First-principles data

Zr2Si7 in C2/m by DFT-r2SCAN -> ΔEf -0.26 eV/atom
Mn3CoNi2 in R32 by DFT-r2SCAN -> volumetric mass density 7.75 g/cm^3, decomposition energy (negative if stable) 277 meV per atom, cohesive energy of the solid 3.96 eV/atom, DOS at EF 0.41 per eV per atom
Al2MoTe4 in R-3 by r²SCAN+rVV10 -> ΔEf -0.33 eV/atom
MgGaAlSnAs4 in I-4 by a photovoltaic cell's simulation (drift-diffusion, with HSE06's gap and AMSET on r²SCAN's bands) -> power conversion efficiency (PCE) under sunlight 17.1 %, J–V curve fill factor under solar irradiation 77 %, short-circuit current density Jsc normalized to solar irradiance 332 mA/W, open-circuit voltage under solar illumination 0.67 V
YMoSbO7 in P-3 by r²SCAN+rVV10 -> ΔEf -2.36 eV/atom
Sc2Zr2O7 in Amm2 by DD-r²SCANH with spin-orbit coupling -> Eg^dir − Eg (DD-r2SCANH) 0.22 eV
Li5Mn2P3O6 in P2 by DFT-HSE06 -> magnetization M 0.00 μB per atom
Zn4PF5 in P31m by r²SCAN+rVV10 -> magnetization M 0.00 μB per atom